When the encounter complex of MoF5 and SiF2 preceding the gas-phase insertion that yields Mo(SiF3)F4 (multiplicity = 2) is calculated with ωB97X-D3(BJ), the Mo-F distance (bond that the reaction breaks) is 2.08 Å, the Mo-F Mayer bond order (bond that the reaction breaks) is 0.40, the Mo-Si distance (bond that the reaction forms) is 3.11 Å, the Mo-Si Mayer bond order (bond that the reaction forms) is 0.06, the Si-F distance (bond that the reaction forms) is 1.88 Å and the Si-F Mayer bond order (bond that the reaction forms) is 0.53. We ran ωB97X-D3(BJ) on the ligand redistribution MoF6(g) + In(CH3)3(g) → Mo(CH3)F5(g) + In(CH3)2F(g) and found that its Mo-F distance (reacting bond in the first reactant) is 1.82 Å, its Mo-F Mayer bond order (reacting bond in the first reactant) is 0.97, its Hirshfeld charge on the Mo in the first reactant is 1.15 e, its In-C distance (reacting bond in the second reactant) is 2.15 Å, its In-C Mayer bond order (reacting bond in the second reactant) is 1.03 and its Hirshfeld charge on the In in the second reactant is 0.60 e. When the gas-phase silyl-transfer TS leading from the reactants MoOF4 and SiHCl3 to the products MoO(SiCl3)F3 and HF (singlet pathway) is calculated with ωB97X-V, the Mo-F distance (breaking bond) is 2.13 Å, the Mo-F Mayer bond order (breaking bond) is 0.40, the H-Si distance (breaking bond) is 1.80 Å, the H-Si Mayer bond order (breaking bond) is 0.33, the Mo-Si distance (forming bond) is 2.92 Å and the Mo-Si Mayer bond order (forming bond) is 0.53.